At the r2SCAN+U level, Cu2As2O7 in C2/m shows an O 2p orbital occupancy per atom of 5.0 and a centre of gravity of the occupied O 2p states with respect to the top of the valence band of -2.72 eV.
At the HSE06 level, C₇H₁₆N₂O₄S in P-1, No. 2 shows a calculated minimum direct energy gap of 6.12 eV and a bandgap calculated with spin–orbit coupling (SOC) of 6.03 eV.
At the r2SCAN level, InAlF4 in P4/mmm shows an electron band mass of 0.55 m_0.
At the r2SCAN level, Ti₃Nb₃Sn₂ intermetallic in Pmm2, No. 25 shows a net magnetization of 0.28 T and a degree of spin polarisation at the Fermi energy of 14 %.
At the r2SCAN+U+rVV10 level, PaTiBr₆ (protactinium titanium bromide) in C2/m, No. 12 shows a density-of-states mass md* for holes of 19 m_0, an effective density of states for holes at T = 300 K of 2.1e+21 cm⁻³, a spacing between the uppermost valence band and the next one of like spin of 0.36 eV and an energy separation between the spin-up and spin-down valence-band maxima of 2.18 eV.
According to r2SCAN+rVV10, ordered InI₀.₂Br₀.₈ in C2/m, No. 12 has a mean Bader charge on indium atoms of 0.67 e, a mean Bader charge on iodine atoms of -0.59 e and a mean Bader charge on bromine atoms of -0.69 e.
According to r2SCAN, Bi2Nb3S6 in P63/mcm has an average Bader volume of Bi of 36.5 Å^3, an average Bader volume of Nb of 12.9 Å^3 and an average Bader volume of S of 23.2 Å^3.
According to r2SCAN, SnRuSe in P21/c has an electric field gradient Vzz at Sn of 28.1 ×10²¹ V/m², a tin electric field gradient (EFG) asymmetry parameter of 0.36, an electric field gradient Vzz at Ru of 4.06 ×10²¹ V/m², a ruthenium electric field gradient (EFG) asymmetry parameter of 0.49, a Ru quadrupolar coupling constant CQ (absolute value) of 45.2 MHz and a position of the highest-frequency peak in the ruthenium NQR spectrum of 13.0 MHz.
At the r2SCAN+rVV10 level, Sn4AsSeS2 in P2/m shows a centre of gravity of the occupied As 4p states with respect to the Fermi energy of -3.04 eV, a Se 4p orbital occupancy per atom of 4.5, a centre of gravity of the occupied Se 4p states with respect to the Fermi energy of -3.63 eV, a S 3p orbital occupancy per atom of 4.6 and a centre of gravity of the occupied S 3p states with respect to the Fermi energy of -3.68 eV.
According to r2SCAN, ScNiCuIn in F-43m has a real part of the dielectric constant at a wavelength of 633 nm of -7.3 and a dielectric loss factor ε″ at 633 nm wavelength of 13.
At the r2SCAN level, Mn₃FeS₄ (manganese iron sulfide) in P-43m, No. 215 shows a m(Fe) of -3.01 μ_B and a m(S) of -0.03 μ_B.
According to r2SCAN, La₂HfO₅ (lanthanum hafnium oxide) in Pnma, No. 62 has an O 2p orbital occupancy per atom of 4.8 and a centre of gravity of the occupied O 2p states with respect to the top of the valence band of -1.51 eV.
At the r2SCAN level, Hf₄CuIn intermetallic in P4/mmm, No. 123 shows a formation energy per atom of -0.19 eV per atom.
At the r2SCAN with spin–orbit coupling level, Ni₂Cu intermetallic in P-3m1, No. 164 shows a m_orb(Ni) for M ∥ c of 0.049 μ_B and a Ni orbital moment for magnetization along the a axis of 0.050 μ_B.
According to r2SCAN, Sc₂RuAg intermetallic in P4/mmm, No. 123 has a first-neighbor distance r(Sc–Ru) of 2.76 Å and a first-neighbor distance r(Sc–Ag) of 2.99 Å.
At the r2SCAN level, ZrPd5Sb in P4/mmm shows a first-neighbor distance r(Pd–Sb) of 2.70 Å, a minimum Pd–Pd interatomic distance of 2.82 Å and a first-neighbor distance r(Zr–Pd) of 2.82 Å.
According to r2SCAN, Sc₃OsC₄ (scandium osmium carbide) in C2/m, No. 12 has a K0 of 202 GPa.
According to r2SCAN+rVV10 shifted to the HSE06 gap, K₂BiScSe₄ (potassium bismuth scandium selenide) in P2/m, No. 10 has a refractive index approximately perpendicular to (001) at a wavelength of 589 nm of 2.65, a nb(589 nm) of 3.09 and a refractive index at 589 nm for light polarized at 3° to a of 3.20.
According to r2SCAN+U, Mg3FeO4 in C2/m has a first-neighbor distance r(Fe–O) of 2.07 Å and a first-neighbor distance r(Mg–O) of 2.08 Å.
According to r2SCAN, YMgAl₄ intermetallic in P-3m1, No. 164 has a real part of the dielectric constant at a wavelength of 633 nm of -7.2 and a dielectric loss factor ε″ at 633 nm wavelength of 32.
According to r2SCAN, Sr₂Pd₄InGe₃ (strontium palladium indium germanide) in P-4m2, No. 115 has a Ge 4s orbital occupancy per atom of 1.5, a centre of gravity of the occupied Ge 4s states with respect to the Fermi energy of -8.70 eV, a Ge 4p orbital occupancy per atom of 3.0 and a centre of gravity of the occupied Ge 4p states with respect to the Fermi energy of -2.96 eV.
At the r2SCAN level, CaMg3 in P63/mmc shows a minimum Mg–Mg interatomic distance of 3.24 Å and a first-neighbor distance r(Ca–Mg) of 3.36 Å.
At the r2SCAN level, Mn₂RhIr₆ intermetallic in C2/m, No. 12 shows a formation energy per atom of -0.20 eV per atom.
According to r2SCAN, Sr₂Pt₄AgZn₃ intermetallic in P-4m2, No. 115 has a bare Drude plasma energy of 3.73 eV, a minimum unscreened plasma energy over polarizations of 3.39 eV, a localised surface plasmon Q factor (−ε1/ε2) for 633 nm light of 0.25, an opaque-surface solar absorptance α_sol of 40 %, a luminous transmittance of a 10 nm thick film of 28 % and a hyperbolic bandwidth of 0.00 eV.